## MoI4* → MoI3* + I* on Mo(110) already carrying 7.1 × 10¹⁴ CH3/cm², cell cross-section 1.12 nm^2
r2SCAN+rVV10//rev-vdW-DF2 results
remark: the same calculation in rev-vdW-DF2 missed its lab check on clean surfaces' barriers; the layer rearranges into a higher form than its reference, and a lower one may exist
apparent activation barrier, referenced to the gas-phase reactant: -0.82 eV

## conversion of adsorbed CH3CH(CH3)OH to adsorbed CH3CH(CH3)O plus adsorbed hydrogen on Ru(0001) covered beforehand by 2.9 TMM per nm², 1.02 nm² cell, tmm: trimethylenemethane
RPBE//rev-vdW-DF2 results
apparent activation barrier, referenced to the gas-phase reactant: 2.37 eV

## elementary step Ir(CH2CHCH2)(CO)3* → Ir(CH2CHCH2)(CO)2* + CO* over Ir(111) in the presence of 5.6 preadsorbed NH species per nm², cell cross-section 1.61 nm^2
rev-vdW-DF2 results
remark: this method missed its lab check on clean surfaces' barriers; the layer has a lower arrangement that the search missed; the layer rearranges into a higher form than its reference, and a lower one may exist; the search may have missed a lower arrangement of the layer
apparent activation barrier, referenced to the gas-phase reactant: -2.82 eV

## the reaction H2* → 2 H* on Rh(211) precovered with 7.5 O per nm², 1.07 nm² cell
RPBE//rev-vdW-DF2 results
remark: any barrier to entering the layer is left out
apparent activation barrier, referenced to the gas-phase reactant: -0.03 eV